Computed values

compound; symmetry; case; theory; remark; result
titanium silicon carbide (Ti3SiC2); P6_3/mmc, hexagonal; Cr_i diffusion; r2SCAN; -; "Bader charge of Cr (at the transition state) -0.04 e; magnetic moment of Cr (at the transition state) 3.19 μB; relaxation volume (at the transition state) 14.7 Å³; shortest Cr-Si distance (at the transition state) 2.34 Å; shortest Cr-Ti distance (at the transition state) 2.69 Å"
a-InGaZnO4 terminated by OH at an areal density of 6.9 nm⁻²; -; band of the O-H stretch of weakly hydrogen-bonded OH bonded to two Zn (one mode per cell) at the reacting site before the step O-H* + O-SiH3* → (O)2SiH2* + H2 (earlier: SiH3(NiPr2) binds at O-H and loses NiPr2 as HNiPr2), A_cell = 1.2 nm²; PBEsol; "not checked against measurements; one small patch, and a learned potential made the glass"; infrared intensity (per cell, field normal to the surface) 17 km/mol